fluorinated anatase TiO2(101), with 5.2 terminal F and 5.2 bridging F per nm², etch step *TiF + *O + HF(g) + HF(g) → *TiF-F + *O-H + HF(g), where F is shared with Ti (HF splitting its H-F bond over TiF and O, with a second HF as the proton's relay), at a site with one Ti that starts bonded to O at 1.86, O at 1.93, O at 1.93, O at 1.96, O at 2.00 and F at 1.98 Å, 1.16 nm² cell
functional: r2SCAN+rVV10
length of the new Ti-F bond in the product: 2.03 Å
length of the new O-H bond in the product: 0.98 Å

Ag(111) (clean surface), Cl atom (bonded to 3 Ag of the surface) of the adsorbed product of the step TiCl4 → TiCl3* + Cl*, at a coverage of 0.87/nm²
functional: RPBE ΔSCF on r2SCAN+rVV10 geometries
remark: not checked against measurements; the product may have lower forms
core-level Cl 2p3/2 binding-energy shift (relative to Cl bonded to Ti in gaseous TiCl4, after adding the adsorbate-free surface's work function): -3.98 eV

amorphous SiO2 with 4.1 OH per nm², reaction O-H* + O-Sb(OEt)2* → (O)2Sb(OEt)* + EtOH (later ligand exchange; following O-H* + Sb(OEt)3 → O-Sb(OEt)2* + EtOH; the grafted Sb is bonded to one O of the surface), 1.45 nm² cell
functional: r2SCAN+rVV10
remark: one patch of a glass that a learned potential made
H-O distance at the transition state (a bond that the reaction forms): 1.12 Å
Sb-O distance at the transition state (a bond that the reaction forms): 2.51 Å
O-H distance at the transition state (a bond that the reaction breaks): 1.32 Å
Sb-O distance at the transition state (a bond that the reaction breaks): 2.10 Å
lower bound on the transition state's imaginary frequency: 346 cm-1

the gas-phase dissociation Sc(NEtMe)2(OH) → Sc(NEtMe)(OH) + NEtMe
functional: B2GP-PLYP-D3(BJ)//ωB97X-D3(BJ)
remark: not checked against measurements
bond dissociation energy at 0 K: 3.78 eV

sinoite (disilicon dinitride oxide), vanadium substitutional on Si, most stable configuration of each charge state
functional: DD-r2SCAN
remark: not checked against measurements
lowest principal value of the elastic dipole (positive if it expands the crystal) (charge +1, Fermi level at the valence band top): 0.5 eV
middle principal value of the elastic dipole (positive if it expands the crystal) (charge +1, Fermi level at the valence band top): 2.1 eV
highest principal value of the elastic dipole (positive if it expands the crystal) (charge +1, Fermi level at the valence band top): 2.9 eV

amorphous In-Ga-Zn oxide (In:Ga:Zn = 1:3:6), Zn atom (bonded to 4 O; 3.84 Å from the defect) at an O vacancy (charge +2; the missing O was bonded to 1 Ga and 2 Zn; nearest metals Zn at 2.3 Å, Zn at 2.4 Å, Zn at 2.9 Å, Ga at 3.0 Å and Ga at 3.1 Å)
functional: LAK on r2SCAN geometries
remark: such values missed their lab check; a learned potential made the glass; includes a lasting rearrangement of the glass
quadrupole coupling C_Q of ⁶⁷Zn: 30.6 MHz

As substituting for Si at the coincidence interface of tetragonal WSi2(110) with Ta-terminated WC-type TaN(0001), substituting on the most compressed Si site, one solute atom per 0.71 nm², matched at 4:9 surface cells, rotated by 0.2°, TaN strained by 3.1% and 2.3%
functional: r2SCAN
remark: not checked against measurements; an idealized interface, with no sites tried inside the TaN
segregation energy from a substitutional site in bulk WSi2 (negative if bound): 0.01 eV

bare 4H-SiC(11-20), etch step ClF3(g) → ClF (near the surface, with no covalent bond to it) + 2 F (each on 1 Si) (ClF3 breaking its Cl-F bond), 1.07 nm^2 surface supercell
functional: r2SCAN+rVV10
remark: not checked against measurements; a spin crossing wasn't calculated; no saddle was found
activation barrier (from the start of the path): 0.00 eV